| Formula | Space group | Case | Functional | Remark | Result |
|---|---|---|---|---|---|
| bare β-Si3N4(0001) | - | C atom (bonded to 3 H and C; C-C 1.53 Å) of intact adsorbed Ru(EtCp)2, coverage 0.67 per nm² | r²SCAN on r²SCAN+rVV10 geometries | the surface is metastable, as it has a lower form; partly dissociated, with a bond stretched by over 18% | net Bader charge of the carbon atom in the ground state 0.00 e; Bader charge of C with the core hole (hole charge included) -1.09 e; number of electrons gained by the adsorbate on core-hole formation from Bader analysis, which overestimates the charge transfer 0.18 |
| bare Ge(100), with buckled dimers (p(2×2)) | - | C atom (bonded to 3 H and Al; one of 2 alike) of intact adsorbed AlMe2(OiPr), coverage 0.78 per nm² | r²SCAN on r²SCAN+rVV10 geometries | - | net Bader charge of the carbon atom in the ground state -0.69 e; Bader charge of C with the core hole (hole charge included) -1.37 e; number of electrons gained by the adsorbate on core-hole formation from Bader analysis, which overestimates the charge transfer 0.17 |
| fluorinated (111) surface of cubic bixbyite Y2O3 with 3.1 bridging F atoms per nm² | - | C atom (in C2H3O2; bonded to 2 O and C) of reacted acetic acid (split into C2H3O2 (on Y) and H (on O)), adsorbed at a surface density of 0.52 × 10¹⁴ per cm² | r²SCAN on r²SCAN+rVV10 geometries | other products may be lower | net Bader charge of the carbon atom in the ground state 1.64 e |
| monoclinic HfO2(001) hydroxylated to 7.6 bridged OH groups/nm² | - | C atom (in C12H29N3Ta; bonded to N and 3 C) of the adsorbed product of the step O-H* + Ta(NtBu)(NEt2)3 → O-Ta(NtBu)(NEt2)2* + HNEt2, adsorbed at a surface density of 0.95 × 10¹⁴ per cm² | r²SCAN on r²SCAN+rVV10 geometries | the product may have lower forms | net Bader charge of the carbon atom in the ground state 0.49 e; Bader charge of C with the core hole (hole charge included) -0.65 e; number of electrons gained by the adsorbate on core-hole formation from Bader analysis, which overestimates the charge transfer 0.15 |
| tantalum diboride | P6/mmm | V_Ta–C complex, C coordinated to 3 B, host B in off-lattice positions | DFT (r2SCAN) | the real crystal is probably full of vacancies, unlike this ideal one | C Bader charge -2.40 e; Bader atomic volume of carbon 11.3 Å^3 |
| Ru(0001) slab with H adatoms in threefold fcc sites at full monolayer coverage | - | C atom (in C12H31MoN4, which has no bond to the surface; bonded to 3 H and N; C-N 1.45 Å) of reacted Mo(NtBu)2(NMe2)2 (turned into C12H31MoN4 (with H from the slab, with no bond to the surface)), adsorbed at a surface density of 0.63 × 10¹⁴ per cm² | r²SCAN on r²SCAN+rVV10 geometries | other products may be lower; a charge-transfer final state, so the main line may lie higher | Bader charge of C with the core hole (hole charge included) -0.76 e; number of electrons gained by the adsorbate on core-hole formation from Bader analysis, which overestimates the charge transfer 0.47 |
| α-cristobalite SiO2(101) surface with 4.9 single silanol groups per nm² | - | C atom (in C4H13N2OSi; bonded to 3 H and N; one of 4 alike) of the adsorbed product of the step O-SiH(NMe2)2* + H2O2 → O-Si(NMe2)2(OH)* + H2O (earlier: SiH(NMe2)3 binds at O-H and loses NMe2 as HNMe2), adsorbed at a surface density of 0.61 × 10¹⁴ per cm² | r²SCAN on r²SCAN+rVV10 geometries | the product may have lower forms | net Bader charge of the carbon atom in the ground state 0.31 e; Bader charge of C with the core hole (hole charge included) -0.75 e; number of electrons gained by the adsorbate on core-hole formation from Bader analysis, which overestimates the charge transfer 0.07; range (max − min) of C 1s shifts over like atoms in the initial-state approximation 0.29 eV |
| clean AlN(10-10) surface | - | C atom (bonded to H and 2 C, and to Al of the surface; C-C 1.41 to 1.48 Å, C-surface Al 2.14 Å) of adsorbed Pt(MeCp)Me3 (with a ligand detached from its metal), adsorbed at a surface density of 1.08 × 10¹⁴ per cm² | r²SCAN on r²SCAN+rVV10 geometries | partly dissociated, with a bond stretched by over 18% | net Bader charge of the carbon atom in the ground state -0.39 e; Bader charge of C with the core hole (hole charge included) -1.38 e; number of electrons gained by the adsorbate on core-hole formation from Bader analysis, which overestimates the charge transfer 0.19 |